First-principles data

optB88-vdW predicts that Ir₉Pt (space group P6̄m2) has a density of states within about 0.2 eV of the Fermi level of 1.262 states/eV per atom. DFT-PBEsol gives Pb2AlNbO6 (space group Fm-3m) (-1.2% uniaxial strain along [110]) an electron effective mass of 0.55 electron masses.